Calculated properties

scalar-relativistic LDA run on pair of neutral Sr and Re atoms in vacuum, state: lowest found, energy reference: free atoms (remark: not checked against measurements) finished: interatomic potential at 0.8 Å = 591.5 eV, interatomic potential at 0.9 Å = 361.8 eV, interatomic potential at 1 Å = 223.8 eV
scalar-relativistic ωB97M-V run on an isolated pair of neutral Y and Zr atoms, lowest electronic state found, relative to the separate atoms (remark: not checked against measurements) finished: interatomic potential at 1.3 Å = 55.81 eV, interatomic potential at 1.4 Å = 36.05 eV, interatomic potential at 1.5 Å = 22.99 eV, interatomic potential at 1.6 Å = 14.14 eV, interatomic potential at 1.8 Å = 4.422 eV, interatomic potential at 2 Å = 0.700 eV
scalar-relativistic r²SCAN run on an isolated pair of neutral Ar and Sn atoms, lowest electronic state found, relative to the separate atoms (remark: not checked against measurements) finished: interatomic potential at 1.2 Å = 71.57 eV, interatomic potential at 1.3 Å = 49.51 eV, interatomic potential at 1.4 Å = 34.10 eV, interatomic potential at 1.5 Å = 23.40 eV, interatomic potential at 1.6 Å = 16.02 eV, interatomic potential at 1.8 Å = 7.479 eV
scalar-relativistic MP2 run on an isolated pair of neutral Ni and Nb atoms, lowest electronic state found, relative to the separate atoms (remark: not checked against measurements; far from CCSD(T), as second order isn't enough) finished: interatomic potential at 1.3 Å = 18.14 eV, interatomic potential at 1.4 Å = 8.178 eV, interatomic potential at 1.5 Å = 2.590 eV, interatomic potential at 1.6 Å = -0.360 eV, interatomic potential at 1.8 Å = -3.585 eV
scalar-relativistic PBE0 run on pair of neutral Ge and In atoms in vacuum, state: lowest found, energy reference: free atoms (remark: not checked against measurements) finished: interatomic potential at 2.4 Å = -1.995 eV
scalar-relativistic r²SCAN run on an isolated pair of neutral Rh and Sb atoms, lowest electronic state found, relative to the separate atoms (remark: not checked against measurements) finished: interatomic potential at 0.8 Å = 636.1 eV, interatomic potential at 0.9 Å = 399.5 eV, interatomic potential at 1 Å = 257.4 eV, interatomic potential at 1.1 Å = 167.6 eV, interatomic potential at 1.2 Å = 108.1 eV, interatomic potential at 1.3 Å = 69.14 eV
scalar-relativistic ωB97M-V run on pair of neutral C and Ca atoms in vacuum, state: lowest found, energy reference: free atoms (remark: not checked against measurements) finished: interatomic potential at 1.4 Å = 3.116 eV, interatomic potential at 1.5 Å = 1.720 eV, interatomic potential at 1.6 Å = 0.779 eV, interatomic potential at 1.8 Å = -0.466 eV, interatomic potential at 2 Å = -1.610 eV
scalar-relativistic r²SCAN run on an isolated pair of neutral Mg and Nb atoms, lowest electronic state found, relative to the separate atoms (remark: not checked against measurements) finished: interatomic potential at 0.5 Å = 997.3 eV, interatomic potential at 0.6 Å = 553.4 eV, interatomic potential at 0.7 Å = 328.9 eV, interatomic potential at 0.8 Å = 210.9 eV, interatomic potential at 0.9 Å = 142.4 eV, interatomic potential at 1 Å = 97.25 eV
scalar-relativistic PBE0 run on pair of neutral Sb and Os atoms in vacuum, state: lowest found, energy reference: free atoms (remark: not checked against measurements; lacks spin-orbit coupling, which matters here) finished: interatomic potential at 1.8 Å = 5.834 eV, interatomic potential at 2 Å = -0.167 eV, interatomic potential at 2.2 Å = -2.128 eV
scalar-relativistic LDA run on an isolated pair of neutral C and Sc atoms, lowest electronic state found, relative to the separate atoms (remark: not checked against measurements) finished: interatomic potential at 0.35 Å = 822.5 eV, interatomic potential at 0.4 Å = 591.9 eV, interatomic potential at 0.45 Å = 440.5 eV, interatomic potential at 0.5 Å = 334.7 eV, interatomic potential at 0.6 Å = 193.1 eV, interatomic potential at 0.7 Å = 107.4 eV
scalar-relativistic LDA run on pair of neutral Co and Bi atoms in vacuum, state: lowest found, energy reference: free atoms (remark: not checked against measurements) finished: interatomic potential at 0.35 Å = 7934.9 eV, interatomic potential at 0.4 Å = 5434.7 eV, interatomic potential at 0.45 Å = 3848.4 eV, interatomic potential at 0.5 Å = 2777.5 eV, interatomic potential at 0.6 Å = 1476.8 eV, interatomic potential at 0.7 Å = 824.6 eV
scalar-relativistic ωB97M-V run on pair of neutral H and Co atoms in vacuum, state: lowest found, energy reference: free atoms (remark: not checked against measurements) finished: interatomic potential at 1.2 Å = -1.326 eV
scalar-relativistic PBE0 run on pair of neutral N and Ar atoms in vacuum, state: lowest found, energy reference: free atoms (remark: not checked against measurements) finished: interatomic potential at 1.4 Å = 4.972 eV, interatomic potential at 1.5 Å = 3.917 eV, interatomic potential at 1.6 Å = 3.303 eV, interatomic potential at 1.8 Å = 2.761 eV, interatomic potential at 2 Å = 1.531 eV, interatomic potential at 2.2 Å = 0.783 eV
scalar-relativistic MP2 run on pair of neutral Co and W atoms in vacuum, state: lowest found, energy reference: free atoms (remark: not checked against measurements) finished: interatomic potential at 0.3 Å = 10879.4 eV, interatomic potential at 0.35 Å = 7187.5 eV, interatomic potential at 0.4 Å = 4844.5 eV, interatomic potential at 0.8 Å = 384.7 eV, interatomic potential at 0.9 Å = 218.2 eV
scalar-relativistic MP2 run on pair of neutral He and Mg atoms in vacuum, state: lowest found, energy reference: free atoms (remark: not checked against measurements) finished: interatomic potential at 3.25 Å = 0.044 eV
scalar-relativistic LDA run on pair of neutral K and Hg atoms in vacuum, state: lowest found, energy reference: free atoms (remark: not checked against measurements) finished: interatomic potential at 1.3 Å = 49.82 eV, interatomic potential at 1.4 Å = 34.20 eV, interatomic potential at 1.5 Å = 23.76 eV, interatomic potential at 1.6 Å = 16.72 eV, interatomic potential at 1.8 Å = 8.578 eV, interatomic potential at 2 Å = 4.572 eV
scalar-relativistic Hartree-Fock run on pair of neutral K and Bi atoms in vacuum, state: lowest found, energy reference: free atoms (remark: not checked against measurements) finished: interatomic potential at 0.3 Å = 9077.4 eV, interatomic potential at 0.35 Å = 6129.5 eV, interatomic potential at 0.4 Å = 4249.1 eV, interatomic potential at 0.45 Å = 3024.4 eV, interatomic potential at 0.5 Å = 2218.4 eV, interatomic potential at 0.6 Å = 1275.9 eV
scalar-relativistic Hartree-Fock run on pair of neutral C and S atoms in vacuum, state: lowest found, energy reference: free atoms (remark: not checked against measurements) finished: interatomic potential at 0.07 Å = 12355.9 eV, interatomic potential at 0.1 Å = 7323.3 eV, interatomic potential at 0.125 Å = 5153.7 eV, interatomic potential at 0.2 Å = 2325.7 eV, interatomic potential at 0.25 Å = 1516.9 eV, interatomic potential at 0.3 Å = 1022.2 eV
scalar-relativistic PBE0 run on pair of neutral Sr and Ta atoms in vacuum, state: lowest found, energy reference: free atoms (remark: not checked against measurements) finished: interatomic potential at 0.35 Å = 9389.8 eV, interatomic potential at 0.4 Å = 6435.3 eV, interatomic potential at 0.45 Å = 4538.4 eV, interatomic potential at 0.5 Å = 3234.8 eV, interatomic potential at 0.6 Å = 1691.5 eV, interatomic potential at 0.7 Å = 957.5 eV
scalar-relativistic PBE0 run on an isolated pair of neutral Ge and Ir atoms, lowest electronic state found, relative to the separate atoms (remark: not checked against measurements; lacks spin-orbit coupling, which matters here) finished: interatomic potential at 1 Å = 186.9 eV, interatomic potential at 1.1 Å = 116.6 eV, interatomic potential at 1.2 Å = 71.76 eV, interatomic potential at 1.3 Å = 43.45 eV, interatomic potential at 1.4 Å = 25.40 eV, interatomic potential at 1.5 Å = 13.86 eV
scalar-relativistic PBE0 run on an isolated pair of neutral Na and Ba atoms, lowest electronic state found, relative to the separate atoms (remark: not checked against measurements) finished: interatomic potential at 1.8 Å = 8.389 eV, interatomic potential at 2 Å = 4.707 eV, interatomic potential at 2.2 Å = 2.777 eV, interatomic potential at 2.4 Å = 1.694 eV, interatomic potential at 2.6 Å = 1.031 eV, interatomic potential at 2.8 Å = 0.610 eV
scalar-relativistic PBE0 run on an isolated pair of neutral H and Cd atoms, lowest electronic state found, relative to the separate atoms (remark: not checked against measurements) finished: interatomic potential at 0.6 Å = 61.69 eV, interatomic potential at 0.7 Å = 36.20 eV, interatomic potential at 0.8 Å = 21.95 eV, interatomic potential at 0.9 Å = 13.42 eV, interatomic potential at 1 Å = 8.066 eV, interatomic potential at 1.1 Å = 4.620 eV
scalar-relativistic r²SCAN run on pair of neutral Zn and Mo atoms in vacuum, state: lowest found, energy reference: free atoms (remark: not checked against measurements) finished: interatomic potential at 2.2 Å = 0.477 eV, interatomic potential at 2.4 Å = -0.171 eV, interatomic potential at 2.6 Å = -0.404 eV
scalar-relativistic ωB97M-V run on pair of neutral Cl and Sb atoms in vacuum, state: lowest found, energy reference: free atoms (remark: not checked against measurements) finished: interatomic potential at 0.25 Å = 9076.3 eV, interatomic potential at 0.3 Å = 6063.1 eV, interatomic potential at 0.35 Å = 4123.8 eV, interatomic potential at 0.4 Å = 2894.9 eV, interatomic potential at 0.45 Å = 2102.4 eV, interatomic potential at 0.5 Å = 1571.7 eV
scalar-relativistic MP2 run on pair of neutral Na and Hg atoms in vacuum, state: lowest found, energy reference: free atoms (remark: not checked against measurements) finished: interatomic potential at 1.2 Å = 50.37 eV, interatomic potential at 1.3 Å = 33.43 eV, interatomic potential at 1.4 Å = 22.53 eV, interatomic potential at 1.5 Å = 15.43 eV, interatomic potential at 1.6 Å = 10.71 eV, interatomic potential at 1.8 Å = 5.302 eV
scalar-relativistic r²SCAN run on pair of neutral H and Mg atoms in vacuum, state: lowest found, energy reference: free atoms (remark: not checked against measurements) finished: interatomic potential at 0.05 Å = 2541.0 eV, interatomic potential at 0.07 Å = 1640.9 eV, interatomic potential at 0.1 Å = 997.4 eV, interatomic potential at 0.125 Å = 710.5 eV, interatomic potential at 0.15 Å = 526.8 eV, interatomic potential at 0.2 Å = 312.6 eV
scalar-relativistic PBE0 run on an isolated pair of neutral Mg and Rb atoms, lowest electronic state found, relative to the separate atoms (remark: not checked against measurements) finished: interatomic potential at 0.5 Å = 935.1 eV, interatomic potential at 0.6 Å = 541.6 eV, interatomic potential at 0.7 Å = 320.9 eV, interatomic potential at 0.8 Å = 201.8 eV, interatomic potential at 0.9 Å = 134.9 eV, interatomic potential at 1 Å = 94.48 eV
scalar-relativistic Hartree-Fock run on pair of neutral Li and Al atoms in vacuum, state: lowest found, energy reference: free atoms (remark: not checked against measurements) finished: interatomic potential at 0.05 Å = 8104.9 eV, interatomic potential at 0.07 Å = 5204.9 eV, interatomic potential at 0.1 Å = 3128.0 eV, interatomic potential at 0.125 Å = 2207.8 eV, interatomic potential at 0.15 Å = 1627.9 eV, interatomic potential at 0.2 Å = 973.7 eV
scalar-relativistic Hartree-Fock run on pair of neutral Ne and Pt atoms in vacuum, state: lowest found, energy reference: free atoms (remark: not checked against measurements) finished: interatomic potential at 0.25 Å = 7476.0 eV, interatomic potential at 0.3 Å = 4779.3 eV, interatomic potential at 0.35 Å = 3198.8 eV, interatomic potential at 0.4 Å = 2230.2 eV, interatomic potential at 0.45 Å = 1598.9 eV, interatomic potential at 0.5 Å = 1163.4 eV
scalar-relativistic PBE0 run on pair of neutral Na and Te atoms in vacuum, state: lowest found, energy reference: free atoms (remark: not checked against measurements; the basis may hold a barely bound electron too tightly) finished: interatomic potential at 0.2 Å = 10202.2 eV, interatomic potential at 0.4 Å = 2072.6 eV
scalar-relativistic CCSD(T) run on pair of neutral Al and I atoms in vacuum, state: lowest found, energy reference: free atoms (remark: not checked against measurements) finished: interatomic potential at 2.2 Å = -3.115 eV
scalar-relativistic PBE0 run on pair of neutral Cs and Bi atoms in vacuum, state: lowest found, energy reference: free atoms (remark: not checked against measurements; lacks spin-orbit coupling, which matters here) finished: interatomic potential at 2 Å = 10.28 eV, interatomic potential at 2.2 Å = 4.777 eV, interatomic potential at 2.4 Å = 2.093 eV, interatomic potential at 2.6 Å = 0.848 eV, interatomic potential at 2.8 Å = -0.071 eV, interatomic potential at 3 Å = -0.609 eV